{"compound": "As2Te2S", "space_group": "R-3m", "method": "diffusion Monte Carlo on cohesion (with LDA's fixed nodes)", "E_coh (DMC) [eV/atom]": 2.67}